Computed values

Calculations on trigonal Sr₂Ca₃SF₈ (P3̄m1, trigonal) with r²SCAN yield a cell volume per atom of 16 Å³/atom. With r²SCAN, we obtain for hexagonal MgZrNb₂Al₃ (P6̄m2, hexagonal) a density ρ of 5.08 g/cm^3, an E_coh of 4.76 eV atom⁻¹ and a density of states at the Fermi energy of 0.396 per eV per atom. With HSE06, we obtain for keutschite (AgCu₂AsS₄) a net magnetization of 0.0 μB per atom. With r2SCAN+rVV10, we obtain for the (01-15) surface of Cs2InGaF6 (R3) a specific surface energy of 0.4 J/m2. Calculations on monoclinic FeCoGe₂ (P2₁, monoclinic) with r²SCAN yield a net magnetization of 0.0 μB per atom. Calculations on the (101̄0) hexagonal Zr₃Ta₂Ga₃C surface (P6₃/mcm, hexagonal) with r²SCAN yield a specific surface energy of 2.0 J/m2. With HSE06, we obtain for rhombohedral CuZnRhO₃ (R3m, rhombohedral) a calculated Eg^dir of 3.33 eV, a calculated band gap in the presence of spin-orbit coupling of 2.72 eV, a density ρ of 6.57 g/cm^3 and a ΔE vs. competing phases of 14 meV/atom. With r2SCAN+rVV10, we obtain for trigonal LiTlBaMg(PO₄)₂(SO₄) (P3̄, trigonal) a net magnetization of 0.0 μB per atom.